Simulation summary

We ran r²SCAN on Rb₃RhH₆ (Fm-3m) (at 1.5 GPa) and found that its calculated Eg^dir is 3.554 eV.
We ran MN12-SX on alpha-carbon tetrafluoride (C2/c) (at 4 GPa) and found that its calculated Eg^dir is 12.78 eV.